DFT results

A two-dimensional crystal of sodium gallium telluride (NaGaTe2) was studied in DFT-PBEsol (remark: doubtful), where its vacuum work function equals 5.32 eV.

A two-dimensional crystal of NbSSe3W was studied in DFT-PBE, where its vacuum work function equals 5.43 eV.

A sheet of Co2AsI was studied in rSCAN (remark: doubtful), where its vacuum work function equals 4.56 eV.

Within rev-vdW-DF2, a two-dimensional crystal of GeSc2Se2Te2 (in-plane ε_xx = ε_yy = +1%) (remark: doubtful) is found to have a vacuum work function of 5.27 eV.

A two-dimensional crystal of BrINi (cell parameters taken from NiClI) was studied in DFT-PBEsol (remark: doubtful), where its vacuum work function equals 4.68 eV.

Within DFT-PBEsol, a two-dimensional crystal of SSeSn (cell parameters taken from WSSe) (remark: doubtful) is found to have a vacuum work function of 5.41 eV.

A two-dimensional crystal of ordered W0.25Mo0.75S3 was studied in DFT-PBEsol, where its vacuum work function equals 5.32 eV.

Within DFT-PBEsol, a two-dimensional crystal of HfSTe (in-plane ε_xx = ε_yy = +1%) (remark: doubtful) is found to have a vacuum work function of 4.75 eV.

Within PBE+SOC, a two-dimensional crystal of tin copper oxide (SnCuO2) (remark: doubtful) is found to have a vacuum work function of 5.18 eV.

A sheet of TiSnSe2S2 was studied in DFT-PBEsol (remark: doubtful), where its vacuum work function equals 6.00 eV.

Within DFT-r2SCAN, a sheet of NbCoTe2 (+1% biaxial strain in its plane) is found to have a vacuum work function of 4.63 eV.

Within SCAN, a sheet of NbSe2 is found to have a vacuum work function of 5.66 eV.

Within DFT-PBE, a two-dimensional crystal of hafnium zirconium bismuth bromide (HfZrBi2Br2) (in-plane ε_xx = ε_yy = +1%) is found to have a vacuum work function of 4.25 eV.

Within WC, a two-dimensional crystal of HfS2Se2Sn is found to have a vacuum work function of 6.06 eV.

Within DFT-PBE, a two-dimensional crystal of tantalum tungsten selenide (TaWSe4) is found to have a vacuum work function of 5.31 eV.

Within HSEsol, a sheet of HfSnSe4 (-1% biaxial strain in its plane) is found to have a vacuum work function of 6.16 eV.

A sheet of Ti2SSe3 was studied in PBE+D3(BJ), where its vacuum work function equals 5.41 eV.

A sheet of TiBr3 (+0.75% uniaxial strain along a shortest lattice vector) was studied in DFT-PBEsol, where its vacuum work function equals 4.87 eV.

Within DFT-PBE, a sheet of Ge2SSe3 (remark: doubtful) is found to have a vacuum work function of 5.46 eV.

A two-dimensional crystal of ordered WS0.5Se1.5 was studied in DFT-PBE, where its vacuum work function equals 5.09 eV.

Within DFT-r2SCAN, a sheet of TaS2 (-1.6% biaxial strain in its plane) is found to have a vacuum work function of 6.03 eV.

Within DFT-r2SCAN, a sheet of ZrSnSe4 is found to have a vacuum work function of 6.04 eV.

Within DFT-HSE06, a two-dimensional crystal of Ga2SSeTe (remark: doubtful: this k-mesh is coarse for a metal) is found to have a vacuum work function of 5.19 eV.

A two-dimensional crystal of vanadium tungsten selenide (VWSe4) was studied in WC, where its vacuum work function equals 5.38 eV.